| Compound | Case | Theory | Remark | Switching barrier E$_{b}$ [meV per formula unit] | ΔE between final and initial polarization states, E$_{final}$ − E$_{initial}$, with dopants kept on their original sites [meV per formula unit] | P$_{s}$ = ΔP/2 along the c axis [μC/cm2] |
|---|---|---|---|---|---|---|
| polar orthorhombic (Pca21) Hf0.5Zr0.5O2 with Zn on 3.12% of the cation sites and compensating vacancies on 1.56% of the O sites | (111) film at 0% biaxial strain, one quasi-random Zr16Hf15ZnO63 cell, uniform polarization reversal with oxygen crossing the cation planes, through Pbcm | r2SCAN | not checked against measurements | 155.2 | 0.9 | 67.9 |
| polar orthorhombic (Pca21) HfO$_{2}$ with N on 3.12% of the anion sites and compensating vacancies on 1.56% of the O sites | (111) film, -2% biaxial strain, Hf$_{32}$O$_{61}$N$_{2}$ supercell, uniform switching with polar and spacer layers exchanging roles | r2SCAN | not checked against measurements | 71.8 | 39.5 | 53.4 |